the reaction SiCl2N(C(CH3)(NCH3))(CH3)* → SiClN(C(CH3)(NCH3))(CH3)* + Cl* on Ni/Si-terminated NiSi(010) (axes b < a < c) was studied in RPBE//rev-vdW-DF2 (remark: not checked against measurements), where its reaction energy (each species adsorbed separately) equals -0.45 eV.

Within PBEsol, the band of the Si-O stretch of OH bonded to Si (mixed with the motion of the slab's own bonds; the higher in wavenumber of 2 such; 2 modes per cell) at the reacting site after the step Ru(chd)(CO)3 → Ru(chd)(CO)2* + CO (chd = 1,3-cyclohexadiene) on SiO2(101) (α-cristobalite, 4.9 single silanols/nm²) (cell area 1.6 nm²) (remark: not checked against measurements; the product may have lower forms) is found to have an infrared intensity (per cell, field normal to the surface) of 78 km/mol.

Within HISS, substitutional chromium on the lanthanum site (Cr_La) in hexagonal lanthanum(III) oxide (P-3m1) (spin state with total moment 3 μB for defect charge 0 and 4 μB for defect charge -1) (remark: one vibration describes it poorly; the host also self-traps holes; such values missed their lab check) is found to have an emission width at 0 K (hole capture at charge -1) of 0.35 eV.

An O atom (neighbours Zn at 1.94 Å (which has 4 O), Zn at 1.97 Å (3 O), Zn at 2.07 Å (4 O), Zn at 2.17 Å (5 O); 2.73 Å from the defect) at an O vacancy (charge +2; the missing O was bonded to 1 In and 3 Zn; nearest metals Zn at 2.0 Å, Zn at 2.2 Å, In at 2.4 Å, Zn at 2.7 Å and Zn at 3.3 Å) in a-InZnO (In:Zn = 1:2) was studied in LAK with a full core hole on r2SCAN geometries (remark: such values missed their lab check; a learned potential made the glass; includes a lasting rearrangement of the glass), where its shift of the onset of the O K-edge absorption (relative to the same atom without the defect) equals -0.37 eV and its shift of the centroid of the O K-edge absorption (relative to the same atom without the defect) equals 0.09 eV.